compound	symmetry	functional	result
orthorhombic Ru11Rh	Amm2	PET-OMat-S (machine-learned potential)	min. optical phonon freq. at Γ (imag. as negative) 120.9 cm⁻¹
tetragonal TiIrO4	I-4m2	SCAN	D(E) averaged from about 0.2 eV below to about 0.2 eV above EF 0.567 states/eV per atom